Compound  Space group  Method  avg. Im ε$_{inter}$ for λ from 800 to 2500 nm
monoclinic SnAlMg$_2$  P2$_1$/m, monoclinic  r2SCAN  14
cubic PtRhHfSc  F$\bar{4}$3m, cubic  r2SCAN  12
monoclinic Au$_5$Ag$_6$Mg  C2/m, monoclinic  r2SCAN  26
monoclinic PdIrHf$_2$  C2/m, monoclinic  r2SCAN  35
orthorhombic AlMn$_4$V$_3$  Pmmm, orthorhombic  r2SCAN  23
Co2RhAl8  Immm  r2SCAN  32
orthorhombic SnAl$_2$Y$_2$Si  Amm2, orthorhombic  r2SCAN  29
La2YSnO  P4/mmm  r2SCAN  29
orthorhombic AuPtY  Cmcm, orthorhombic  r2SCAN  23
tetragonal Pd$_{15}$Mg$_4$Ca  P4/mmm, tetragonal  r2SCAN  33
orthorhombic AgCu$_7$  Fmmm, orthorhombic  r2SCAN  1.8
tetragonal Zn$_2$Au$_7$Ag  I4/mmm, tetragonal  r2SCAN  42
MgZr2Pd2  P4/mbm  r2SCAN  43
tetragonal Al$_2$FeCr$_3$  P4mm, tetragonal  r2SCAN  31
orthorhombic Mo$_2$W  Cmcm, orthorhombic  r2SCAN  20
MnAu3Zn2  P4/mmm  r2SCAN  36